Crystal	Symmetry	Theory	Shear modulus μ [GPa]	E [GPa]	Poisson's ratio	Mass per unit volume [g/cm^3]	Bulk modulus (K) [GPa]	Elastic anisotropy index Aᵁ
TmCoSn	Pnma	r2SCAN	51.8	128	0.24	9.51	79.7	0.16
C14 LuTc2	-	r2SCAN	26.1	74.8	0.43	11.6	190	1.1
AgMgCo2F8	Amm2	r²SCAN+U	24.0	66.9	0.40	4.57	106	7.5
Y6Ru5Ag	Immm	r2SCAN	45.5	120	0.32	7.89	110	0.23